Calculated properties

* Mo<sub>3</sub>S<sub>2</sub>Se<sub>4</sub> (Cm): GFN1-xTB (tight binding) (remark: doubtful: it relaxed to a cell whose proportions differ from the given one's by over 8%) volume 19.2 Å³/atom
* BaSrZr<sub>2</sub>As<sub>4</sub>O<sub>16</sub> (C2/m): HSE06 volume 15.8 Å³/atom